First-principles data

Formula & Space group & Case & Theory & Bader charge of the Ir atom in charge state +2 [e] & Bader charge of the Ir atom in charge state +1 [e] & Bader charge of the Ir atom in charge state 0 [e] & Bader charge of the Ir atom in charge state -1 [e] & Bader charge of the Ir atom in charge state -2 [e] \\
\hline
monoclinic ordered In0.125Al0.875N & Cm & Ir-for-In substitution, ordered phase of the alloy & r²SCAN & 1.28 & 1.04 & 0.76 & 0.44 & -0.06 \\